Computed values

The Se 3d core level of 1T-PtSe<sub>2</sub> (reference: 2H-NbSe2, in space group 194) was studied in DFT (r2SCAN), where its BE relative to E<sub>F</sub> equals 54.36 eV, its ΔBE equals 1.26 eV, its initial-state contribution to the binding energy shift equals 1.41 eV and its screening correction to the initial-state core-level shift equals -0.15 eV.

Within DFT (r2SCAN), the Si 2p core level of orthorhombic Ti<sub>5</sub>Si<sub>4</sub> (space group Pnma, orthorhombic) (reference: silicon, in space group 227) is found to have a BE relative to E<sub>F</sub> of 98.13 eV, a ΔBE of -0.66 eV, an initial-state contribution to the binding energy shift of -0.36 eV and a screening correction to the initial-state core-level shift of -0.30 eV.

The Ru 3d core level of orthorhombic TiRu<sub>7</sub>O<sub>16</sub> (space group Immm, orthorhombic) (reference: ruthenium, in space group 194) was studied in DFT (r2SCAN), where its BE relative to E<sub>F</sub> equals 280.68 eV, its ΔBE equals 0.68 eV, its initial-state contribution to the binding energy shift equals 0.79 eV and its screening correction to the initial-state core-level shift equals -0.11 eV.

Within DFT (r2SCAN), the B 1s core level of orthorhombic Y<sub>2</sub>B<sub>3</sub>C<sub>2</sub> (space group Cmmm, orthorhombic) (reference: ZrB2, in space group 191) is found to have a BE relative to E<sub>F</sub> of 187.67 eV, a ΔBE of -0.23 eV, an initial-state contribution to the binding energy shift of -0.25 eV and a screening correction to the initial-state core-level shift of 0.02 eV.

Within DFT (r2SCAN), the O 1s core level of orthorhombic SrRuO<sub>3</sub> (reference: IrO2, in space group 136) is found to have a BE relative to E<sub>F</sub> of 529.24 eV, a ΔBE of -0.76 eV, an initial-state contribution to the binding energy shift of -1.01 eV and a screening correction to the initial-state core-level shift of 0.25 eV.

The Co 2p core level of HfCo2Si2 (space group I4/mmm) (reference: CoTe2, in space group 164) was studied in DFT (r2SCAN), where its BE relative to E<sub>F</sub> equals 778.46 eV, its ΔBE equals 0.40 eV, its initial-state contribution to the binding energy shift equals 0.54 eV and its screening correction to the initial-state core-level shift equals -0.15 eV.

Within DFT (r2SCAN), the Zn 2p core level of Ba5Ag5Zn2 (space group C2/m) (reference: zinc, in space group 194) is found to have a BE relative to E<sub>F</sub> of 1021.48 eV, a ΔBE of -0.32 eV, an initial-state contribution to the binding energy shift of -0.21 eV and a screening correction to the initial-state core-level shift of -0.11 eV.

The Si 2p core level of tetragonal Nb<sub>5</sub>Si<sub>3</sub> (space group I4/mcm, tetragonal) (reference: silicon, in space group 227) was studied in DFT (r2SCAN), where its BE relative to E<sub>F</sub> equals 98.70 eV, its ΔBE equals -0.09 eV, its initial-state contribution to the binding energy shift equals 0.08 eV and its screening correction to the initial-state core-level shift equals -0.17 eV.

The Al 2p core level of ω-FeCu<sub>2</sub>Al<sub>7</sub> (reference: aluminium, in space group 225) was studied in DFT (r2SCAN), where its BE relative to E<sub>F</sub> equals 72.50 eV, its ΔBE equals -0.20 eV, its initial-state contribution to the binding energy shift equals -0.40 eV and its screening correction to the initial-state core-level shift equals 0.20 eV.

The Si 2p3/2 core level of YAuSi (space group P63/mmc) was studied in hybrid DFT (HSE06), where its BE relative to E<sub>F</sub> equals 98.87 eV.

The Co 2p core level of CrB-type YCo (reference: CoTe2, in space group 164) was studied in DFT (r2SCAN), where its BE relative to E<sub>F</sub> equals 778.20 eV, its ΔBE equals 0.14 eV, its initial-state contribution to the binding energy shift equals 0.43 eV and its screening correction to the initial-state core-level shift equals -0.29 eV.

Within DFT (r2SCAN), the Ir 4f core level of cubic Cr<sub>3</sub>IrN (space group Pm-3m, cubic) (reference: iridium, in space group 225) is found to have a BE relative to E<sub>F</sub> of 59.68 eV, a ΔBE of -1.12 eV, an initial-state contribution to the binding energy shift of -1.25 eV and a screening correction to the initial-state core-level shift of 0.13 eV.

The Cr 2p core level of α-Cr<sub>5</sub>Al<sub>8</sub> (reference: chromium, in space group 229) was studied in DFT (r2SCAN), where its BE relative to E<sub>F</sub> equals 573.54 eV, its ΔBE equals -0.72 eV, its initial-state contribution to the binding energy shift equals -0.89 eV and its screening correction to the initial-state core-level shift equals 0.17 eV.

Within DFT (r2SCAN), the Mn 2p core level of hexagonal Mn<sub>3</sub>Ge (space group P6<sub>3</sub>/mmc, hexagonal) (reference: ferromagnetic MnP, in space group 62) is found to have a BE relative to E<sub>F</sub> of 638.58 eV, a ΔBE of -0.12 eV, an initial-state contribution to the binding energy shift of -0.24 eV and a screening correction to the initial-state core-level shift of 0.13 eV.

Within hybrid DFT (HSE06), the B 1s core level of orthorhombic CrB<sub>4</sub> (space group Immm, orthorhombic) is found to have a BE relative to E<sub>F</sub> of 187.68 eV.

The Y 3d5/2 core level of tetragonal YRh<sub>2</sub>Ge<sub>2</sub> (space group I4/mmm, tetragonal) was studied in hybrid DFT (HSE06), where its BE relative to E<sub>F</sub> equals 155.60 eV.

The Ta 4f7/2 core level of tetragonal TiTaN<sub>2</sub> (space group P4/mmm, tetragonal) was studied in hybrid DFT (HSE06), where its BE relative to E<sub>F</sub> equals 23.92 eV.

Within DFT (r2SCAN), the Ir 4f core level of tetragonal BaIr<sub>2</sub>B<sub>2</sub> (space group I4/mmm, tetragonal) (reference: iridium, in space group 225) is found to have a BE relative to E<sub>F</sub> of 60.81 eV, a ΔBE of 0.01 eV, an initial-state contribution to the binding energy shift of -0.41 eV and a screening correction to the initial-state core-level shift of 0.42 eV.

Within DFT (r2SCAN), the Te 3d core level of rhombohedral Hg<sub>5</sub>Te<sub>4</sub>S (space group R3m, rhombohedral) (reference: NiTe2, in space group 164) is found to have a BE relative to E<sub>F</sub> of 572.41 eV, a ΔBE of -0.21 eV, an initial-state contribution to the binding energy shift of -0.63 eV and a screening correction to the initial-state core-level shift of 0.42 eV.

The Co 2p core level of C15 TaCo<sub>2</sub> (reference: CoTe2, in space group 164) was studied in DFT (r2SCAN), where its BE relative to E<sub>F</sub> equals 778.60 eV, its ΔBE equals 0.54 eV, its initial-state contribution to the binding energy shift equals 0.94 eV and its screening correction to the initial-state core-level shift equals -0.40 eV.

Within DFT (r2SCAN), the Al 2p core level of cubic Y<sub>3</sub>Al (space group Pm-3m, cubic) (reference: aluminium, in space group 225) is found to have a BE relative to E<sub>F</sub> of 71.83 eV, a ΔBE of -0.87 eV, an initial-state contribution to the binding energy shift of -0.87 eV and a screening correction to the initial-state core-level shift of 0.00 eV.

The selenium 3d core state in Hg4TeSeS2 (space group I-42m) (reference: 2H-NbSe2, in space group 194) was studied in DFT (r2SCAN), where its BE relative to E<sub>F</sub> equals 53.34 eV, its ΔBE equals 0.24 eV, its initial-state contribution to the binding energy shift equals 0.25 eV and its screening correction to the initial-state core-level shift equals -0.01 eV.

The Pd 3d core level of monoclinic NiPdSi<sub>2</sub> (space group P2<sub>1</sub>/m, monoclinic) (reference: palladium, in space group 225) was studied in DFT (r2SCAN), where its BE relative to E<sub>F</sub> equals 337.67 eV, its ΔBE equals 2.59 eV, its initial-state contribution to the binding energy shift equals 1.86 eV and its screening correction to the initial-state core-level shift equals 0.72 eV.

Within DFT (r2SCAN), the Si 2p core level of cubic Si<sub>7</sub>C (space group P-43m, cubic) (reference: silicon, in space group 227) is found to have a BE relative to E<sub>F</sub> of 98.86 eV, a ΔBE of 0.07 eV, an initial-state contribution to the binding energy shift of 0.26 eV and a screening correction to the initial-state core-level shift of -0.18 eV.